Computed values

With r2SCAN+D4, we obtain for HgCdO₂ (C2/m, #12) a static dielectric constant κ of 10.

Calculations on Cs₂BrClF₂ (Cmmm, #65) with r2SCAN yield a static dielectric constant κ of 10.

With r2SCAN+rVV10, we obtain for HgAlS₂ (Amm2, #38) a static dielectric constant κ of 14.

With r2SCAN, we obtain for YAlF₆ (R3̄, #148) a static dielectric constant κ of 6.

With HSE06, we obtain for alpha-Mg₂SiO₄ a static dielectric constant κ of 7. In experiments on it, the static permittivity is 6.2 (forsterite, 298 K).

With r2SCAN, we obtain for CsLaF4 (P4/mmm) a static dielectric constant κ of 8.

With r2SCAN, we obtain for Na₃BeF₅ (P4/nmm, #129) a static dielectric constant κ of 6.

With PBEsol+U, we obtain for perovskite KCuF3 (I4/mcm) a static dielectric constant κ of 9.

Calculations on SrVO₂N (P4mm, #99) with r2SCAN yield a static dielectric constant κ of 64.

With r2SCAN+rVV10, we obtain for CdSn2Br6 (C2/m) a static dielectric constant κ of 33.

With r2SCAN+rVV10, we obtain for LiBO₂ (I4̄2m, #121) a static dielectric constant κ of 4.

With r2SCAN, we obtain for NaLuO2 (R-3m) a static dielectric constant κ of 13.

With r2SCAN+rVV10, we obtain for LiBiSn₂Te₄ (C2/m, #12) a static dielectric constant κ of 406.

Calculations on TlF (Pmmn, #59) with r2SCAN+rVV10 yield a static dielectric constant κ of 13.

Calculations on marshite (CuI) with r2SCAN+rVV10 yield a static dielectric constant κ of 7. When it is measured, the static permittivity is 6.5.

Calculations on CaPb₂P₂ (P6₃/mmc, #194) with r2SCAN+rVV10 yield a static dielectric constant κ of 15.

Calculations on RaBaI₂F₂ (P4mm, #99) with r2SCAN yield a static dielectric constant κ of 9.

Calculations on Ca₂Ga₂O₅ (Ima2, #46) with r2SCAN yield a static dielectric constant κ of 14.

With r2SCAN, we obtain for LiNbWO₆ (R3, #146) a static dielectric constant κ of 40.

Calculations on CaPb₂Cl₆ (I4/mmm, #139) with r2SCAN+rVV10 yield a static dielectric constant κ of 19.

With r2SCAN, we obtain for Sc2ZrO5 (P-1) a static dielectric constant κ of 21.

Calculations on NbO₂(ClO₂) (P2₁, #4) with r2SCAN+rVV10 yield a static dielectric constant κ of 17.

With r2SCAN+rVV10, we obtain for TlNdTe₂ (R3̄m, #166) a static dielectric constant κ of 21.

Calculations on K₂HfTe₃ (P6₃/mcm, #193) with r2SCAN+rVV10 yield a static dielectric constant κ of 69.